Computed values

- Li2NbPO6 [#146]: SevenNet-0 (machine-learned potential) lowest optical phonon at the zone centre (negative if imaginary) 55.71 cm⁻¹
- SnGe9 [Imm2]: LDA density of states within about 0.2 eV of the Fermi level 0.032 states/eV per atom
- LaYO3 [P3m1]: PBEsol bulk modulus 133 GPa
- AgCuAl [#107], under 16 GPa pressure: r2SCAN lattice constant a 3.019 Å, lattice constant c 8.535 Å, density 8.471 g/cm³, mean distance to the nearest neighbour 2.514 Å